Calculated properties

transition-state theory on rev-vdW-DF2//r2SCAN+rVV10 gives the reaction O-H* + HfCl4 → O-HfCl3* + HCl at a full inhibitor layer of bis(dimethylamino)dimethylsilane (bound by SiMe2(NMe2)2 + H* → SiC4H12N* + C2H7N; 2.1 per nm²) on a-SiO₂ slab with 4.1 surface OH per nm² (supercell area 1.45 nm², p_gas = 10 Pa) (remark: not checked against measurements; one patch of a glass that a learned potential made; the slab has a lower form; with estimated vibrations) an EA (Arrhenius) for volatile product desorption at 250 °C of 0.29 eV and a base-10 logarithm of the product desorption rate constant in s⁻¹ at 250 °C of 12.8.

transition-state theory on ωB97M-V//r2SCAN+rVV10 gives the reaction NH2* + OctPO3H2 → C8H18O3P* + NH3 (OctPO3H2 = octylphosphonic acid) on amorphous Si₃N₄ with 4.3×10¹⁴ cm⁻² NH₂ and 4.3×10¹⁴ cm⁻² NH (supercell area 2.33 nm², p_gas = 10 Pa) (remark: not checked against measurements; its edge-sharing tetrahedra may be unusually reactive; one patch of a glass that a learned potential made; other bonds change too; the slab has a lower form; with estimated vibrations) an EA (Arrhenius) for volatile product desorption at 250 °C of 0.69 eV and a base-10 logarithm of the product desorption rate constant in s⁻¹ at 250 °C of 9.7.

transition-state theory on optB88-vdW//r2SCAN+rVV10 gives the reaction O-H* + MoO2Cl2 → O-MoO2Cl* + HCl on a-HfO₂ slab with 6.7 surface OH per nm² (supercell area 1.19 nm², p_gas = 10 Pa) (remark: not checked against measurements; one patch of a glass that a learned potential made; with estimated vibrations) an EA (Arrhenius) for volatile product desorption at 250 °C of 0.29 eV and a base-10 logarithm of the product desorption rate constant in s⁻¹ at 250 °C of 13.0.

transition-state theory on rev-vdW-DF2//r2SCAN+rVV10 gives the reaction C3H9OSi* + H2O → C3H10OSi + OH* at a full inhibitor layer of (dimethylamino)trimethylsilane (bound by SiMe3(NMe2) + H* → SiC3H9* + C2H7N; 2.7 per nm²) on a-Al₂O₃ slab with 7.2 surface OH per nm² (supercell area 1.11 nm², p_gas = 10 Pa) (remark: r2SCAN+rVV10 missed its lab check on layers' densities and losses; one patch of a glass that a learned potential made; other bonds change too; the slab has a lower form) an EA (Arrhenius) for volatile product desorption at 250 °C of 0.70 eV and a base-10 logarithm of the product desorption rate constant in s⁻¹ at 250 °C of 11.5.